DFT results

PBEsol run on GaAl7 (Cmmm), neutral Ga antisite on the Al site (next to 12 Al), 32-atom supercell finished: density of states within about 0.4 eV of the Fermi energy = 0.389 states/eV per atom
PBE run on L12 Fe3Pd (111), 6.5 Å thin film finished: density of states within about 0.2 eV of the Fermi energy = 1.340 states/eV per atom, spin polarization near EF = -74.15 %, largest atomic spin magnetic moment = 2.864 μB
PET-OMat-S (machine-learned potential) run on diiridium phosphide (111) (Fm-3m), 9.7 Å thin film finished: specific surface energy = 1.9 J m⁻²
rSCAN run on zirconium(IV) oxide (P42/nmc), neutral Zr self-interstitial, O-rich case, periodic cell with 24 atoms (remark: doubtful: it includes the strain energy of another functional's geometry) finished: ΔEf = 14.6 eV
MACE-MPA-0 (machine-learned potential) run on AgSi4 (Fmmm) (remark: doubtful: it relaxed to a cell whose proportions differ from the given one's by over 8%) finished: E_form = 0.3 eV per atom
LDA run on A15 V3Ir (Pm-3n), neutral V-on-Ir antisite, 32-atom cell finished: density of states within about 0.4 eV of the Fermi energy = 0.833 states/eV per atom
PBEsol run on HfNbCN (R3m), neutral C antisite on the N site, 28-atom supercell finished: average outward movement of the atoms coordinating the defect site = -0.025 Å, maximum displacement of a host atom from its unrelaxed position = 0.039 Å
PBE run on CoAl2 (P-3m1), (10-10) surface, 7.1 Å film finished: density of states within about 0.2 eV of the Fermi energy = 0.763 states/eV per atom, spin polarization near EF = -41.24 %, largest atomic spin magnetic moment = 1.549 μB
PBEsol run on CrMnTe2 (P-3m1) finished: E_form = 0.0 eV per atom
PET-OMAD-S (machine-learned potential) run on magnesium tin nitride (P3m1) finished: V/N = 14 Å^3/atom
PBEsol run on HfZrH4 (Imma), Ti substituting for Zr (site 2 of 2), 1 in 4 finished: substitution energy = 0.4 eV
r2SCAN run on L10 CoPt (110), 9.5 Å thin film finished: E_vac − EF = 5.0 eV
MACE-MPA-0+D3(BJ) (machine-learned potential) run on GaAl5P2As4 (Cm) finished: lowest Γ-point phonon frequency excluding acoustic modes (imaginary reported as negative) = 82.96 cm-1
PBE0@PBE run on Na2CdSnSe4 (C2/m), (010) surface, 6.0 Å film finished: EA = 3.2 eV
r2SCAN run on TiGeSi (C2/c), (100) surface, 10.6 Å film finished: density of states within about 0.2 eV of the Fermi energy = 0.454 states/eV per atom
PBE run on CuPt-ordered InGaSb2 (R3m), Sn substituting for In, 1 in 7 finished: computed HOMO-LUMO energy gap ΔEHL = 0.000 eV